Q: What does TM give for Mn3Mo in Immm (biaxially strained by -0.8% in the (001) plane)?
A: The net spin moment is 0.87 Bohr magnetons per atom.